Calculated properties

At the r²SCAN+rVV10 level, Au (111) [Fm3̄m] deposited on PbCl₂ (001) [Pnma] shows a shortest distance across of 2.65 Å and an interface dipole of 0.586 eV.

According to PBEsol, Ti₈VReOs₂B₁₂ (P2/m, No. 10) has a magnetic moment of 0.00 μB/atom.

At the r²SCAN level, W₂NiC₃ (R3m, No. 160) shows a magnetic moment of 0.00 μB/atom.

At the HSE06 with r²SCAN's spin-orbit shift level, the ZrSSe/MoSe₂ vdW heterojunction shows a computed lower sheet's gap of 1.79 eV and a computed upper sheet's gap of 1.38 eV.

According to r²SCAN+rVV10, TaC (100) [Fm3̄m] deposited on Ni₃C (101̄4) [R3̄c] has a work of separation of 3.53 J/m², a shortest distance across of 1.85 Å and a contact potential of -0.715 eV.

At the r²SCAN+rVV10 level, indium tellurate (In₂TeO₆) (P321, No. 150) shows a magnetic moment of 0.00 μB/atom.

According to r²SCAN, V3CrB2 (Amm2) (partner: MgO(001), face: (0 0 1)) has a work of adhesion to MgO(001) by r2SCAN of 2.37 J/m² and a wetting ratio with MgO(001) by r2SCAN of 0.38.

At the r²SCAN with HSE06 band edges level, the Ir/In₂AsP (001) interface (remark: this method failed a lab check: a barrier's change between two contacts on one III–V crystal; this method failed a lab check: a barrier's change between two nitrides or other such compounds on Si or Ge) shows an electron barrier of 0.108 eV and a hole barrier of 0.643 eV.

At the r²SCAN+rVV10 with HSE06 band edges level, the SnSe₂ (0001) [P3̄m1]/InGaO₃ (0001) [P6₃/mmc] heterojunction shows a valence offset (film less substrate) of 1.34 eV and a conduction offset (film less substrate) of -0.691 eV.

According to r²SCAN+rVV10 with HSE06 band edges, the ZnSe (110) [F4̄3m]/K₂Te (111) [Fm3̄m] heterojunction, lattice match 2 has a valence offset (film less substrate) of -1.78 eV and a conduction offset (film less substrate) of -2.22 eV.

At the r²SCAN+rVV10 level, W (110) [Im3̄m] deposited on Sc₂O₃ (110) [Ia3̄] shows a shortest distance across of 2.13 Å and an interface dipole of 2.40 eV.

According to r²SCAN+rVV10 with HSE06 band edges, the CaMg₂As₂ (101̄1) [P3̄m1]/CaS (100) [Fm3̄m] heterojunction has a valence offset (film less substrate) of 1.92 eV and a conduction offset (film less substrate) of 0.362 eV.

At the r²SCAN+rVV10 level, PtSe₂ (0001) [P3̄m1] deposited on GaN (0001)A [P6₃mc] (remark: this method failed a lab check: work of separation) shows a work of separation of 0.912 J/m².

At the HSE06 + SOC level, the junction between Al₀.₄₃₇₅In₀.₅₆₂₅As and In₀.₃₁₂₅Al₀.₁₂₅Ga₀.₅₆₂₅Sb on AlAs₀.₂₅Sb₀.₇₅(110) shows an electron barrier from the first layer into the second of 0.509 eV, a hole barrier from the first layer into the second of -0.946 eV, a computed first layer's gap of 0.908 eV and a computed second layer's gap of 0.471 eV.

At the r²SCAN+rVV10 level, a TiN (001) coating on lithium niobate-structured LiTaO₃ (101̄0) (remark: this method failed a lab check: a work of adhesion's change between two substrates) shows a work of separation of 1.16 J/m², a work of adhesion (at most twice the metal's surface energy) of 1.16 J/m² and a contact angle of 110 degrees.

At the r²SCAN+rVV10 level, CrO₂ (101) [P4₂/mnm] deposited on Ru (101̄0) [P6₃/mmc] shows a work of separation of 3.11 J/m², a shortest distance across of 1.90 Å and a contact potential of 1.20 eV.